Formula; Symmetry; Functional; Remark; Formation energy [eV/atom]
Au2 F4 Li1; Fd-3m; r2SCAN+D3(BJ); doubtful: it includes the strain energy of another functional's geometry; -1.18
MgIn2SiSn2; Ibam; HSE; doubtful: it includes the strain energy of another functional's geometry; 0.15
Ca6 I6 O2 S1; P-31m; HSE06+D3(BJ); -; -2.27
Ge1 Pt1 Sr2; R3m; GGA-PBEsol; -; -0.71